Calculated properties

Q: What does HSE06 on r2SCAN geometries give for an O atom (bonded to 1 Ga and 2 Zn; 3.27 Å from the defect) at an O vacancy holding one H (charge -1; as H on metal; the missing O was bonded to 4 Zn; nearest metals Zn at 1.7 Å, Zn at 2.0 Å, Zn at 2.3 Å, Zn at 2.7 Å and Zn at 3.3 Å) in non-crystalline Ga-Zn oxide of metal composition Ga:Zn = 1:2 (remark: such values missed their lab check; a learned potential made the glass; it may ionize in a larger cell; metals trap two of the electrons, and in HSE06 such forms are almost never as stable as charge +1; includes a lasting rearrangement of the glass)?
A: The nuclear quadrupole coupling constant C_Q of ¹⁷O is 5.53 MHz.

Task: estimate the HSE06 on r2SCAN geometries result for an O atom (bonded to 3 In; to 3 In and 1 Zn without the defect; 3.74 Å from the defect) at interstitial H (charge -1; as H on metal; nearest metals Zn at 1.6 Å, Zn at 1.7 Å, In at 2.9 Å, In at 3.3 Å and Zn at 3.6 Å) in amorphous In-Zn oxide (In:Zn = 2:1) (remark: such values missed their lab check; a learned potential made the glass; usually not the lowest form at this charge; includes a lasting rearrangement of the glass).
Answer: nuclear quadrupole coupling constant C_Q of ¹⁷O 5.51 MHz

Task: estimate the HSE06 on r2SCAN geometries result for an O atom (bonded to 3 Ga; 3.06 Å from the defect) (the lower in coupling of 2 such) at an O vacancy with one H 3.0 Å away (charge -1; as H on metal; the missing O was bonded to 3 Ga; the metals nearest to the vacant site are Ga at 1.5 Å, Ga at 1.8 Å, Ga at 2.3 Å, Ga at 3.2 Å and Ga at 3.5 Å) in amorphous Ga2O3 (remark: such values missed their lab check; a learned potential made the glass; metals trap two of the electrons).
Answer: nuclear quadrupole coupling constant C_Q of ¹⁷O -5.00 MHz

Task: estimate the LAK on r2SCAN geometries result for an O atom (bonded to 1 In and 2 Ga; 3.83 Å from the defect) at interstitial H (charge +1; as a hydroxyl; nearest metals Ga at 2.4 Å, Ga at 2.5 Å, In at 3.0 Å, Ga at 3.2 Å and Ga at 3.3 Å) in non-crystalline In-Ga oxide of metal composition In:Ga = 1:2 (remark: such values missed their lab check; a learned potential made the glass; includes a lasting rearrangement of the glass).
Answer: nuclear quadrupole coupling constant C_Q of ¹⁷O 4.95 MHz

Task: estimate the HSE06 on r2SCAN geometries result for an O atom (bonded to 1 In and 2 Ga; 3.77 Å from the defect) at an O vacancy (charge 0; the missing O was bonded to 3 Ga; nearest metals Ga at 1.4 Å, Ga at 1.7 Å, Ga at 2.0 Å, Ga at 3.3 Å and Ga at 3.7 Å) in amorphous indium gallium zinc oxide with an atomic ratio of In:Ga:Zn = 1:4:1 (remark: such values missed their lab check; a learned potential made the glass; includes a lasting rearrangement of the glass).
Answer: nuclear quadrupole coupling constant C_Q of ¹⁷O 5.19 MHz

Task: estimate the r²SCAN result for an O atom (bonded to 2 Ga and 1 Zn at 1.86 to 2.01 Å) in non-crystalline Ga-Zn oxide of metal composition Ga:Zn = 1:1 (defect-free, quenched sample 6) (remark: such values missed their lab check; a learned potential made the glass).
Answer: nuclear quadrupole coupling constant C_Q of ¹⁷O 4.80 MHz and EFG asymmetry parameter η 0.23

Task: estimate the r²SCAN result for an O atom (bonded to 1 In and 3 Zn; 2.72 Å from the defect) at an O vacancy holding two H (charge +2; as one H on metal and a hydroxyl; the missing O was bonded to 4 In; nearest metals In at 2.2 Å, In at 2.2 Å, In at 2.5 Å, Zn at 3.0 Å and In at 3.1 Å) in amorphous indium gallium zinc oxide with an atomic ratio of In:Ga:Zn = 2:1:3 (remark: such values missed their lab check; a learned potential made the glass; includes a lasting rearrangement of the glass).
Answer: nuclear quadrupole coupling constant C_Q of ¹⁷O -1.91 MHz and EFG asymmetry parameter η 0.53

Task: estimate the r²SCAN result for an O atom (bonded to 1 In and 3 Zn at 1.96 to 2.10 Å) in non-crystalline In-Zn oxide of metal composition In:Zn = 1:3 (defect-free, quenched sample 5) (remark: such values missed their lab check; a learned potential made the glass).
Answer: nuclear quadrupole coupling constant C_Q of ¹⁷O 3.18 MHz and EFG asymmetry parameter η 0.74

Q: What does r²SCAN give for an O atom (bonded to 2 Ga and 1 Zn; 3.09 Å from the defect) at an O vacancy (charge +2; the missing O was bonded to 2 Ga and 1 Zn; nearest metals Ga at 2.3 Å, Zn at 2.3 Å, Ga at 2.4 Å, Ga at 3.1 Å and Ga at 3.4 Å) in non-crystalline Ga-Zn oxide of metal composition Ga:Zn = 2:1 (remark: such values missed their lab check; a learned potential made the glass)?
A: The nuclear quadrupole coupling constant C_Q of ¹⁷O is -5.56 MHz and the EFG asymmetry parameter η is 0.86.

Task: estimate the r²SCAN result for an O atom (bonded to 2 In and 2 Zn; 3.62 Å from the defect) at an O vacancy (charge +2; the missing O was bonded to 2 In and 2 Zn; nearest metals Zn at 2.1 Å, In at 2.2 Å, In at 2.6 Å, Zn at 2.8 Å and Zn at 3.1 Å) in amorphous In-Ga-Zn oxide (In:Ga:Zn = 5:1:6) (remark: such values missed their lab check; a learned potential made the glass).
Answer: nuclear quadrupole coupling constant C_Q of ¹⁷O 2.01 MHz and EFG asymmetry parameter η 0.55

Q: What does r²SCAN give for an O atom (bonded to 3 In and 1 Zn; 3.09 Å from the defect) at interstitial H (charge -1; as H on metal; nearest metals Zn at 1.7 Å, Zn at 1.9 Å, In at 2.3 Å, Ga at 2.4 Å and Zn at 3.1 Å) in amorphous indium gallium zinc oxide with an atomic ratio of In:Ga:Zn = 5:1:3 (remark: such values missed their lab check; a learned potential made the glass; usually not the lowest form at this charge)?
A: The nuclear quadrupole coupling constant C_Q of ¹⁷O is 1.71 MHz and the EFG asymmetry parameter η is 0.64.

Task: estimate the r²SCAN result for an O atom (bonded to 4 In at 2.05 to 2.35 Å) in non-crystalline In-Zn oxide of metal composition In:Zn = 1:1 (defect-free, quenched sample 6) (remark: such values missed their lab check; a learned potential made the glass).
Answer: nuclear quadrupole coupling constant C_Q of ¹⁷O 1.98 MHz and EFG asymmetry parameter η 0.18

Task: estimate the HSE06 on r2SCAN geometries result for an O atom (neighbours Ga at 1.89 Å (which has 4 O), Ga at 1.92 Å (3 O), Ga at 1.98 Å (5 O); 2.08 Å from the defect) at an O vacancy with one H 2.4 Å away (charge -1; as H on metal; the missing O was bonded to 3 Ga; the metals nearest to the vacant site are Ga at 1.4 Å, Zn at 2.0 Å, Ga at 2.3 Å, Zn at 3.0 Å and Ga at 3.2 Å) in amorphous In-Ga-Zn oxide (In:Ga:Zn = 1:2:1) (remark: such values missed their lab check; a learned potential made the glass; metals trap two of the electrons, and in HSE06 such forms are almost never as stable as charge +1).
Answer: nuclear quadrupole coupling constant C_Q of ¹⁷O 5.54 MHz and EFG asymmetry parameter η 0.50

Q: What does r²SCAN give for an O atom (bonded to 4 In; 3.06 Å from the defect) at an O vacancy holding one H (charge +1; as H on metal; the missing O was bonded to 4 In; nearest metals In at 2.0 Å, In at 2.1 Å, In at 2.2 Å, In at 2.9 Å and In at 3.5 Å) in amorphous In2O3 (remark: such values missed their lab check; a learned potential made the glass)?
A: The nuclear quadrupole coupling constant C_Q of ¹⁷O is 1.81 MHz and the EFG asymmetry parameter η is 0.48.

Task: estimate the HSE06 on r2SCAN geometries result for an O atom (bonded to 1 Ga and 3 Zn at 1.84 to 2.32 Å) in non-crystalline Ga-Zn oxide of metal composition Ga:Zn = 1:5 (defect-free, quenched sample 3) (remark: such values missed their lab check; a learned potential made the glass).
Answer: nuclear quadrupole coupling constant C_Q of ¹⁷O 4.40 MHz

Task: estimate the HSE06 on r2SCAN geometries result for an O atom (bonded to 1 In and 3 Zn at 2.01 to 2.13 Å) in non-crystalline In-Zn oxide of metal composition In:Zn = 1:2 (defect-free, quenched sample 7) (remark: such values missed their lab check; a learned potential made the glass).
Answer: nuclear quadrupole coupling constant C_Q of ¹⁷O -1.57 MHz

Q: What does HSE06 on r2SCAN geometries give for an O atom (neighbours Ga at 1.81 Å (which has 5 O), Zn at 1.87 Å (5 O), Zn at 2.01 Å (4 O); 3.03 Å from the defect) at an O vacancy holding one H (charge +1; as H on metal; the missing O was bonded to 3 Ga; nearest metals Ga at 1.8 Å, Ga at 1.8 Å, Ga at 3.3 Å, Ga at 3.4 Å and Ga at 3.4 Å) in amorphous indium gallium zinc oxide with an atomic ratio of In:Ga:Zn = 1:3:2 (remark: such values missed their lab check; a learned potential made the glass)?
A: The nuclear quadrupole coupling constant C_Q of ¹⁷O is -2.78 MHz and the EFG asymmetry parameter η is 0.62.

Task: estimate the r²SCAN result for an O atom (bonded to 1 In and 3 Ga at 1.92 to 2.27 Å) in amorphous In-Ga oxide (In:Ga = 1:5) (defect-free, quenched sample 7) (remark: such values missed their lab check; a learned potential made the glass).
Answer: nuclear quadrupole coupling constant C_Q of ¹⁷O -1.88 MHz and EFG asymmetry parameter η 0.22

Task: estimate the r²SCAN result for an O atom (bonded to 4 In; 2.45 Å from the defect) at interstitial H (charge +1; as a hydroxyl; nearest metals In at 2.5 Å, In at 2.6 Å, In at 2.7 Å, In at 2.8 Å and In at 3.2 Å) in non-crystalline In-Zn oxide of metal composition In:Zn = 5:1 (remark: such values missed their lab check; a learned potential made the glass; the sign means little, as η is near 1).
Answer: nuclear quadrupole coupling constant C_Q of ¹⁷O -1.71 MHz and EFG asymmetry parameter η 0.92

Q: What does HSE06 on r2SCAN geometries give for an O atom (bonded to 1 In and 2 Ga; 2.79 Å from the defect) at an O vacancy with one H 2.7 Å away (charge -1; as H on metal; the missing O was bonded to 1 In, 1 Ga and 1 Zn; the metals nearest to the vacant site are In at 1.3 Å, Ga at 1.6 Å, Zn at 2.7 Å, In at 3.1 Å and Ga at 3.4 Å) in amorphous InGaZnO4 (cooled at 270 K/ps) (remark: such values missed their lab check; a learned potential made the glass; metals trap two of the electrons, and in HSE06 such forms are almost never as stable as charge +1)?
A: The nuclear quadrupole coupling constant C_Q of ¹⁷O is 6.48 MHz.

Task: estimate the HSE06 on r2SCAN geometries result for an O atom (bonded to 1 In, 1 Ga and 2 Zn; 2.74 Å from the defect) at an O vacancy holding one H (charge -1; as H on metal; the missing O was bonded to 2 In and 2 Zn; nearest metals Zn at 1.7 Å, Zn at 2.0 Å, In at 2.1 Å, In at 2.1 Å and In at 3.1 Å) in amorphous indium gallium zinc oxide with an atomic ratio of In:Ga:Zn = 1:1:2 (remark: such values missed their lab check; a learned potential made the glass; it may ionize in a larger cell; metals trap two of the electrons, and in HSE06 such forms are almost never as stable as charge +1).
Answer: nuclear quadrupole coupling constant C_Q of ¹⁷O -3.70 MHz

Task: estimate the r²SCAN result for an O atom (bonded to 1 In and 2 Ga; 3.50 Å from the defect) at interstitial H (charge +1; as a hydroxyl; nearest metals Ga at 2.4 Å, Ga at 2.7 Å, In at 2.8 Å, In at 2.8 Å and In at 2.8 Å) in non-crystalline In-Ga oxide of metal composition In:Ga = 1:1 (remark: such values missed their lab check; a learned potential made the glass).
Answer: nuclear quadrupole coupling constant C_Q of ¹⁷O 5.19 MHz and EFG asymmetry parameter η 0.14

Task: estimate the LAK on r2SCAN geometries result for an O atom (bonded to 3 Ga; 3.16 Å from the defect) at an O vacancy (charge +2; the missing O was bonded to 2 Ga and 1 Zn; nearest metals Ga at 1.6 Å, Ga at 2.4 Å, Zn at 2.8 Å, Ga at 3.4 Å and Ga at 3.6 Å) in non-crystalline Ga-Zn oxide of metal composition Ga:Zn = 5:1 (remark: such values missed their lab check; a learned potential made the glass).
Answer: nuclear quadrupole coupling constant C_Q of ¹⁷O 5.29 MHz

Q: What does HSE06 on r2SCAN geometries give for an O atom (bonded to 2 In and 1 Ga; 2.82 Å from the defect) at interstitial H (charge -1; as H on metal; nearest metals Zn at 1.7 Å, In at 1.8 Å, In at 2.6 Å, In at 3.3 Å and Ga at 3.7 Å) in amorphous In-Ga-Zn oxide (In:Ga:Zn = 3:2:1) (remark: such values missed their lab check; a learned potential made the glass; usually not the lowest form at this charge)?
A: The nuclear quadrupole coupling constant C_Q of ¹⁷O is 5.00 MHz.

Q: What does LAK on r2SCAN geometries give for an O atom (bonded to 4 In; 2.68 Å from the defect) at an O vacancy holding two H (charge +2; as one H on metal and a hydroxyl; the missing O was bonded to 3 In and 1 Zn; nearest metals In at 2.1 Å, In at 2.2 Å, Zn at 2.7 Å, In at 2.7 Å and Zn at 2.9 Å) in amorphous indium gallium zinc oxide with an atomic ratio of In:Ga:Zn = 3:1:1 (remark: such values missed their lab check; a learned potential made the glass)?
A: The nuclear quadrupole coupling constant C_Q of ¹⁷O is 2.63 MHz.

Task: estimate the r²SCAN result for an O atom (bonded to 3 In and 1 Ga; 2.72 Å from the defect) at an O vacancy holding two H (charge 0; as two H on metals; the missing O was bonded to 1 In, 1 Ga and 1 Zn; nearest metals Ga at 1.7 Å, Zn at 2.1 Å, In at 2.2 Å, Zn at 3.4 Å and Ga at 3.5 Å) in amorphous In-Ga-Zn oxide (In:Ga:Zn = 2:1:2) (remark: such values missed their lab check; a learned potential made the glass).
Answer: nuclear quadrupole coupling constant C_Q of ¹⁷O 2.59 MHz and EFG asymmetry parameter η 0.18

Task: estimate the HSE06 on r2SCAN geometries result for an O atom (bonded to 4 In; 2.89 Å from the defect) at an O vacancy holding two H (charge +2; as one H on metal and a hydroxyl; the missing O was bonded to 3 In and 1 Zn; nearest metals In at 2.1 Å, In at 2.3 Å, Zn at 2.3 Å, In at 2.6 Å and Ga at 3.3 Å) in amorphous indium gallium zinc oxide with an atomic ratio of In:Ga:Zn = 4:1:1 (remark: such values missed their lab check; a learned potential made the glass).
Answer: nuclear quadrupole coupling constant C_Q of ¹⁷O -1.72 MHz

Q: What does r²SCAN give for an O atom (bonded to 3 In and 1 Ga at 2.07 to 2.51 Å) in non-crystalline In-Ga oxide of metal composition In:Ga = 3:1 (defect-free, quenched sample 8) (remark: such values missed their lab check; a learned potential made the glass)?
A: The nuclear quadrupole coupling constant C_Q of ¹⁷O is 2.83 MHz and the EFG asymmetry parameter η is 0.53.

Q: What does HSE06 on r2SCAN geometries give for an O atom (bonded to 1 In, 1 Ga and 1 Zn at 1.86 to 2.03 Å) in amorphous indium gallium zinc oxide with an atomic ratio of In:Ga:Zn = 1:1:4 (defect-free, quenched sample 5) (remark: such values missed their lab check; a learned potential made the glass)?
A: The nuclear quadrupole coupling constant C_Q of ¹⁷O is 4.76 MHz.

Task: estimate the HSE06 on r2SCAN geometries result for an O atom (bonded to 3 In and 1 Ga; 3.65 Å from the defect) at an O vacancy (charge +2; the missing O was bonded to 4 In; nearest metals In at 2.3 Å, In at 2.4 Å, In at 2.5 Å, In at 2.8 Å and In at 3.0 Å) in non-crystalline In-Ga oxide of metal composition In:Ga = 2:1 (remark: such values missed their lab check; a learned potential made the glass).
Answer: nuclear quadrupole coupling constant C_Q of ¹⁷O -2.27 MHz

Task: estimate the LAK on r2SCAN geometries result for an O atom (bonded to 2 In and 1 Ga; 3.11 Å from the defect) at interstitial H (charge +1; as a hydroxyl; nearest metals Ga at 2.6 Å, In at 2.7 Å, In at 2.7 Å, Zn at 3.2 Å and Ga at 3.2 Å) in amorphous In-Ga-Zn oxide (In:Ga:Zn = 2:3:1) (remark: such values missed their lab check; a learned potential made the glass; includes a lasting rearrangement of the glass).
Answer: nuclear quadrupole coupling constant C_Q of ¹⁷O 4.76 MHz